DFT results

amorphous oxide of In and Ga in the atomic ratio 2:1, O atom (bonded to 2 In and 1 Ga; 2.87 Å from the defect) (the higher in coupling of 2 such) at interstitial H (charge -1; as H on metal; nearest metals Ga at 1.6 Å, In at 2.1 Å, In at 2.6 Å, In at 3.2 Å and In at 3.5 Å) by LAK on r2SCAN geometries (remark: such values missed their lab check; a learned potential made the glass; usually not the lowest form at this charge) -> oxygen-17 quadrupolar coupling C_Q 4.93 MHz
amorphous In-Ga-Zn-O (In:Ga:Zn = 4:1:1), O atom (bonded to 2 Ga and 2 Zn at 1.83 to 2.41 Å), defect-free, quenched sample 5 by r2SCAN with semicore states (remark: such values missed their lab check; a learned potential made the glass) -> oxygen-17 quadrupolar coupling C_Q -3.99 MHz
amorphous oxide of Ga and Zn in the atomic ratio 1:1, O atom (bonded to 4 Zn at 1.90 to 1.98 Å), defect-free, quenched sample 4 by LAK on r2SCAN geometries (remark: such values missed their lab check; a learned potential made the glass) -> oxygen-17 quadrupolar coupling C_Q -1.25 MHz
amorphous In-Ga-Zn-O (In:Ga:Zn = 5:1:3), O atom (bonded to 3 In; 3.57 Å from the defect) at an O vacancy holding one H (charge -1; as H on metal; the missing O was bonded to 2 In and 2 Zn; nearest metals In at 1.6 Å, In at 2.0 Å, Zn at 2.1 Å, Zn at 3.2 Å and Zn at 3.5 Å) by r2SCAN meta-GGA (remark: such values missed their lab check; a learned potential made the glass; metals trap two of the electrons, and in HSE06 such forms are almost never as stable as charge +1) -> oxygen-17 quadrupolar coupling C_Q 4.47 MHz, ηQ 0.10
amorphous oxide of Ga and Zn in the atomic ratio 1:5, O atom (bonded to 1 Ga and 2 Zn; 1.78 Å from the defect) at interstitial H (charge -1; as a hydroxyl; nearest metals Zn at 2.5 Å, Zn at 2.5 Å, Zn at 2.8 Å, Zn at 2.9 Å and Ga at 3.0 Å) by HSE06 on r2SCAN geometries (remark: such values missed their lab check; a learned potential made the glass; metals trap two of the electrons, and in HSE06 such forms are almost never as stable as charge +1; includes a lasting rearrangement of the glass) -> oxygen-17 quadrupolar coupling C_Q 3.24 MHz
amorphous In-Ga-Zn-O (In:Ga:Zn = 1:3:6), O atom (bonded to 1 In and 3 Zn; 2.82 Å from the defect) at interstitial H (charge +1; as a hydroxyl; nearest metals Zn at 2.4 Å, Zn at 2.4 Å, Zn at 2.6 Å, Ga at 2.8 Å and Zn at 2.8 Å) by r2SCAN meta-GGA (remark: such values missed their lab check; a learned potential made the glass; includes a lasting rearrangement of the glass) -> oxygen-17 quadrupolar coupling C_Q -2.34 MHz, ηQ 0.58
amorphous In-Ga-Zn-O (In:Ga:Zn = 2:1:3), O atom (bonded to 2 In, 1 Ga and 1 Zn; to 2 In, 1 Ga and 2 Zn without the defect; 3.42 Å from the defect) at interstitial H (charge -1; as H on metal; nearest metals Zn at 1.6 Å, In at 1.9 Å, Zn at 2.4 Å, Zn at 2.5 Å and Ga at 2.9 Å) by r2SCAN meta-GGA (remark: such values missed their lab check; a learned potential made the glass; usually not the lowest form at this charge) -> oxygen-17 quadrupolar coupling C_Q 2.59 MHz, ηQ 0.56
amorphous oxide of In and Ga in the atomic ratio 3:1, O atom (bonded to 3 In and 1 Ga; 2.78 Å from the defect) at interstitial H (charge +1; as a hydroxyl; nearest metals Ga at 2.4 Å, In at 2.6 Å, In at 2.7 Å, In at 2.9 Å and In at 3.1 Å) by r2SCAN meta-GGA (remark: such values missed their lab check; a learned potential made the glass) -> oxygen-17 quadrupolar coupling C_Q -2.85 MHz, ηQ 0.48
amorphous In-Ga-Zn-O (In:Ga:Zn = 3:2:1), O atom (bonded to 2 In and 1 Ga; 3.02 Å from the defect) at interstitial H (charge -1; as a hydroxyl; nearest metals Ga at 2.4 Å, In at 2.8 Å, In at 3.0 Å, In at 3.2 Å and Ga at 3.2 Å) by r2SCAN meta-GGA (remark: such values missed their lab check; a learned potential made the glass; it may ionize in a larger cell; metals trap two of the electrons, and in HSE06 such forms are almost never as stable as charge +1; includes a lasting rearrangement of the glass) -> oxygen-17 quadrupolar coupling C_Q 6.42 MHz, ηQ 0.34
amorphous oxide of In and Ga in the atomic ratio 1:5, O atom (bonded to 3 Ga; 3.08 Å from the defect) at an O vacancy (charge 0; the missing O was bonded to 3 Ga; nearest metals Ga at 1.4 Å, Ga at 1.7 Å, Ga at 2.1 Å, Ga at 3.1 Å and Ga at 3.6 Å) by LAK on r2SCAN geometries (remark: such values missed their lab check; a learned potential made the glass) -> oxygen-17 quadrupolar coupling C_Q 5.36 MHz
amorphous oxide of In and Zn in the atomic ratio 1:1, O atom (bonded to 3 In and 1 Zn; 3.41 Å from the defect) at interstitial H (charge -1; as H on metal; nearest metals Zn at 1.6 Å, In at 2.0 Å, Zn at 2.4 Å, Zn at 2.7 Å and Zn at 3.1 Å) by HSE06 on r2SCAN geometries (remark: such values missed their lab check; a learned potential made the glass; usually not the lowest form at this charge; includes a lasting rearrangement of the glass; the sign means little, as η is near 1) -> oxygen-17 quadrupolar coupling C_Q -1.33 MHz
amorphous oxide of In and Zn in the atomic ratio 5:1, O atom (bonded to 3 In and 1 Zn; 3.15 Å from the defect) at an O vacancy (charge +2; the missing O was bonded to 1 In and 2 Zn; nearest metals Zn at 2.0 Å, Zn at 2.1 Å, In at 2.3 Å, Zn at 3.2 Å and In at 3.6 Å) by HSE06 on r2SCAN geometries (remark: such values missed their lab check; a learned potential made the glass) -> oxygen-17 quadrupolar coupling C_Q 5.47 MHz
amorphous In-Ga-Zn-O (In:Ga:Zn = 2:3:1), O atom (bonded to 2 In and 1 Ga; 3.68 Å from the defect) at interstitial H (charge -1; as a hydroxyl; nearest metals In at 2.6 Å, Ga at 2.6 Å, In at 2.7 Å, Ga at 2.8 Å and In at 2.8 Å) by LAK on r2SCAN geometries (remark: such values missed their lab check; a learned potential made the glass; metals trap two of the electrons, and in HSE06 such forms are almost never as stable as charge +1; includes a lasting rearrangement of the glass) -> oxygen-17 quadrupolar coupling C_Q 5.10 MHz
amorphous In-Ga-Zn-O (In:Ga:Zn = 1:4:1), O atom (bonded to 1 In and 2 Ga at 1.85 to 2.09 Å), defect-free, quenched sample 8 by LAK on r2SCAN geometries (remark: such values missed their lab check; a learned potential made the glass) -> oxygen-17 quadrupolar coupling C_Q 5.16 MHz
amorphous In-Ga oxide (In:Ga = 1:2), O atom (bonded to 1 In and 2 Ga at 1.85 to 2.06 Å), defect-free, quenched sample 5 by LAK on r2SCAN geometries (remark: such values missed their lab check; a learned potential made the glass) -> oxygen-17 quadrupolar coupling C_Q 6.38 MHz
amorphous oxide of Ga and Zn in the atomic ratio 1:2, O atom (neighbours Ga at 1.86 Å (which has 4 O), Zn at 2.02 Å (3 O), Zn at 2.03 Å (5 O), Zn at 2.15 Å (4 O); 2.67 Å from the defect) at an O vacancy (charge 0; the missing O was bonded to 1 Ga and 3 Zn; nearest metals Zn at 1.5 Å, Ga at 1.7 Å, Zn at 2.2 Å, Zn at 2.2 Å and Zn at 3.3 Å) by r2SCAN meta-GGA (remark: such values missed their lab check; a learned potential made the glass) -> oxygen-17 quadrupolar coupling C_Q 3.46 MHz, ηQ 0.60
amorphous In-Ga-Zn-O (In:Ga:Zn = 2:1:2), O atom (neighbours Ga at 1.92 Å (which has 5 O), Zn at 2.03 Å (4 O), In at 2.19 Å (4 O), In at 2.27 Å (6 O); 2.66 Å from the defect) at an O vacancy holding two H (charge 0; as two H on metals; the missing O was bonded to 1 In, 1 Ga and 1 Zn; nearest metals Ga at 1.7 Å, Zn at 2.1 Å, In at 2.2 Å, Zn at 3.4 Å and Ga at 3.5 Å) by r2SCAN meta-GGA (remark: such values missed their lab check; a learned potential made the glass) -> oxygen-17 quadrupolar coupling C_Q 2.23 MHz, ηQ 0.81
amorphous oxide of In and Zn in the atomic ratio 1:2, O atom (neighbours Zn at 1.99 Å (which has 4 O), Zn at 2.01 Å (4 O), Zn at 2.01 Å (4 O), In at 2.08 Å (4 O); 2.63 Å from the defect) at an O vacancy (charge 0; the missing O was bonded to 2 In and 1 Zn; nearest metals In at 1.6 Å, Zn at 1.6 Å, In at 2.1 Å, Zn at 2.9 Å and Zn at 3.2 Å) by LAK on r2SCAN geometries (remark: such values missed their lab check; a learned potential made the glass) -> oxygen-17 quadrupolar coupling C_Q 2.02 MHz, ηQ 0.68
amorphous oxide of In and Zn in the atomic ratio 2:1, O atom (bonded to 3 In and 1 Zn; to 2 In and 2 Zn without the defect; 1.94 Å from the defect) at an O vacancy (charge +2; the missing O was bonded to 3 In and 1 Zn; nearest metals In at 2.0 Å, Zn at 2.4 Å, In at 2.5 Å, In at 2.6 Å and Zn at 3.2 Å) by HSE06 on r2SCAN geometries (remark: such values missed their lab check; a learned potential made the glass) -> oxygen-17 quadrupolar coupling C_Q 3.03 MHz
low-density amorphous structure of InGaZnO4 at 4.75 grams per cubic centimetre, O atom (bonded to 1 In and 2 Ga; 3.60 Å from the defect) at two interstitial H from a split H2 (charge 0; as one H on metal and a hydroxyl; the metals nearest to either H are Zn at 1.6 Å, Ga at 2.5 Å, Zn at 2.5 Å, Ga at 3.2 Å and In at 3.7 Å) by r2SCAN meta-GGA (remark: such values missed their lab check; a learned potential made the glass) -> oxygen-17 quadrupolar coupling C_Q 5.64 MHz, ηQ 0.55
amorphous In-Ga-Zn-O (In:Ga:Zn = 1:1:2), O atom (bonded to 2 In and 1 Ga; 3.96 Å from the defect) at interstitial H (charge -1; as a hydroxyl; nearest metals Zn at 2.5 Å, Zn at 2.6 Å, Ga at 2.7 Å, In at 2.9 Å and Zn at 3.0 Å) by LAK on r2SCAN geometries (remark: such values missed their lab check; a learned potential made the glass; metals trap two of the electrons, and in HSE06 such forms are almost never as stable as charge +1; includes a lasting rearrangement of the glass) -> oxygen-17 quadrupolar coupling C_Q 3.74 MHz
amorphous oxide of Ga and Zn in the atomic ratio 2:1, O atom (bonded to 3 Ga; to 4 Ga without the defect; 3.97 Å from the defect) at an O vacancy holding two H (charge +2; as one H on metal and a hydroxyl; the missing O was bonded to 2 Ga and 1 Zn; nearest metals Ga at 1.7 Å, Zn at 2.0 Å, Ga at 2.5 Å, Zn at 2.9 Å and Ga at 3.1 Å) by LAK on r2SCAN geometries (remark: such values missed their lab check; a learned potential made the glass; includes a lasting rearrangement of the glass) -> oxygen-17 quadrupolar coupling C_Q 5.22 MHz
amorphous In-Ga-Zn-O (In:Ga:Zn = 1:2:1), O atom (bonded to 2 Ga and 1 Zn; to 2 Ga and 2 Zn without the defect; 3.15 Å from the defect) at an O vacancy (charge +2; the missing O was bonded to 2 Ga and 1 Zn; nearest metals Ga at 2.5 Å, Zn at 2.7 Å, Ga at 2.7 Å, Ga at 2.9 Å and Ga at 3.1 Å) by HSE06 on r2SCAN geometries (remark: such values missed their lab check; a learned potential made the glass) -> oxygen-17 quadrupolar coupling C_Q 4.79 MHz
amorphous oxide of In and Zn in the atomic ratio 1:3, O atom (bonded to 3 Zn; 3.50 Å from the defect) at an O vacancy with one H 3.7 Å away (charge -1; as H on metal; the missing O was bonded to 4 Zn; the metals nearest to the vacant site are Zn at 1.3 Å, Zn at 1.7 Å, Zn at 1.7 Å, Zn at 2.8 Å and In at 3.3 Å) by LAK on r2SCAN geometries (remark: such values missed their lab check; a learned potential made the glass; it may ionize in a larger cell; metals trap two of the electrons, and in HSE06 such forms are almost never as stable as charge +1; includes a lasting rearrangement of the glass) -> oxygen-17 quadrupolar coupling C_Q 4.05 MHz
amorphous In-Ga-Zn-O (In:Ga:Zn = 3:1:2), O atom (bonded to 2 In and 2 Ga; 3.58 Å from the defect) at an O vacancy holding two H (charge 0; as two H on metals; the missing O was bonded to 4 In; nearest metals In at 2.1 Å, In at 2.2 Å, In at 2.5 Å, In at 2.5 Å and Ga at 3.6 Å) by LAK on r2SCAN geometries (remark: such values missed their lab check; a learned potential made the glass) -> oxygen-17 quadrupolar coupling C_Q 3.60 MHz
amorphous In-Ga-Zn-O (In:Ga:Zn = 3:1:1), O atom (bonded to 3 In and 1 Zn at 1.92 to 2.34 Å), defect-free, quenched sample 5 by r2SCAN with semicore states (remark: such values missed their lab check; a learned potential made the glass) -> oxygen-17 quadrupolar coupling C_Q 1.64 MHz
amorphous In-Ga-Zn-O (In:Ga:Zn = 1:1:4), O atom (neighbours Zn at 1.88 Å (which has 4 O), Zn at 2.01 Å (4 O), In at 2.17 Å (4 O), In at 2.38 Å (4 O); 2.62 Å from the defect) at an O vacancy holding one H (charge -1; as H on metal; the missing O was bonded to 1 In, 1 Ga and 2 Zn; nearest metals Ga at 1.9 Å, Zn at 2.1 Å, In at 2.4 Å, Zn at 2.6 Å and In at 3.3 Å) by HSE06 on r2SCAN geometries (remark: such values missed their lab check; a learned potential made the glass; it may ionize in a larger cell; metals trap two of the electrons, and in HSE06 such forms are almost never as stable as charge +1) -> oxygen-17 quadrupolar coupling C_Q -1.96 MHz, ηQ 0.74